Computed values

V8Mo4Cr [C2/m], (110) surface, 7.6 Å film by r2SCAN meta-GGA → γ_surf 3.2 J/m²
AgCoF4 [Cmmm], (010) slab, 7.2 Å film by HSE06 hybrid DFT (remark: not the ground state) → γ_surf 0.1 J/m²
AgCuO2 [P21/c], (001) slab, 9.6 Å film by DFT-LDA (remark: doubtful: it includes the strain energy of another functional's geometry) → γ_surf 0.9 J/m²
Sc4AuGa3 [P4/mmm], (110) slab, 4.7 Å film by HSE06 hybrid DFT (remark: doubtful: it includes the strain energy of another functional's geometry) → γ_surf 1.2 J/m²
TiCuSn4 [P4/mcc], (101) slab, 4.2 Å film by MACE-MPA-0 (machine-learned potential) → γ_surf 0.6 J/m²
Ti5RhPd4 [P4/mmm], (101) slab, 8.4 Å film by r2SCAN-L (remark: doubtful: it includes the strain energy of another functional's geometry) → γ_surf 2.0 J/m²
TiNb2N3 [P-6m2], (11-20) slab, 7.3 Å film by r2SCAN meta-GGA → γ_surf 2.9 J/m²
La5Sn2Ge [Pbam], (010) slab, 6.3 Å film by DFT (PBEsol) → γ_surf 1.0 J/m²
MgYPt2 [P4/mmm], (110) slab, 4.9 Å film by BLYP (remark: doubtful: it includes the strain energy of another functional's geometry) → γ_surf 0.8 J/m²
Co3PtNi3 [P63/m], (0001) slab, 10.2 Å film by DFT (PBEsol) → γ_surf 2.3 J/m²
ScZr4N5 [I4/m], (110) slab, 15.2 Å film by r2SCAN+SOC (remark: doubtful: it includes the strain energy of another functional's geometry) → γ_surf 2.4 J/m²
Ti3Co2Ga3 [P-62m], (10-10) surface, 17.1 Å film by HSE06 hybrid DFT (remark: doubtful: it includes the strain energy of another functional's geometry) → γ_surf 2.5 J/m²